Computed values

Within SCAN+rVV10, Mn2Pd3Ag4Au2 [C2/m] (spins ferromagnetic) (remark: doubtful: it includes the strain energy of another functional's geometry) is found to have an E_f of -0.2 eV atom⁻¹.
Within r²SCAN, SrCo3O4 [P4/mmm] is found to have an E_f of -1.5 eV atom⁻¹.
Within rVV10, C56H62Sn2 [P-1] is found to have an E_f of -0.1 eV atom⁻¹.
Within r²SCAN, Si2Te3 [P1] is found to have an E_f of 0.2 eV atom⁻¹. In the lab, Si2Te3 (P-31c) shows a formation enthalpy of -18.6 kcal/mol (298 K).
RbBiS2 (rubidium bismuth sulfide) [R-3m] was studied in RPA@r²SCAN (remark: doubtful: it includes the strain energy of another functional's geometry), where its E_f equals -1.0 eV atom⁻¹.
Within LDA, InGaSeTe [P-6m2] is found to have an E_f of -0.4 eV atom⁻¹.
Within PET-OMAD-S (machine-learned potential), LiHg2TlTe4 [P1] is found to have an E_f of -0.3 eV atom⁻¹.
Within HSE06, intermetallic W3Co3Al2 [R32] is found to have an E_f of 0.3 eV atom⁻¹.
Within MACE-MPA-0 (machine-learned potential), LiPtSn [F-43m] is found to have an E_f of -0.6 eV atom⁻¹.
intermetallic Zr8NiPtGa2 [P422] was studied in PBEsol, where its E_f equals -0.5 eV atom⁻¹.
C30H36Br2N2S4 [P-1] was studied in LDA (remark: doubtful: it relaxed to a cell whose proportions differ from the given one's by over 8%), where its E_f equals -0.1 eV atom⁻¹.
Within r²SCAN, C4H10N2Se4 [P21/c] (remark: doubtful: it includes the strain energy of another functional's geometry) is found to have an E_f of 0.0 eV atom⁻¹.
InAl4BAs6 [Cm] was studied in r²SCAN, where its E_f equals -0.4 eV atom⁻¹.
Within PBEsol, Ca3GdNP2 [Immm] is found to have an E_f of -1.3 eV atom⁻¹.
Within r²SCAN, intermetallic Pd9InSn2 [P4/mmm] is found to have an E_f of -0.5 eV atom⁻¹.
BaIrPtS6 (barium iridium platinum sulfide) [P312] was studied in LDA (remark: doubtful: it includes the strain energy of another functional's geometry), where its E_f equals -0.6 eV atom⁻¹.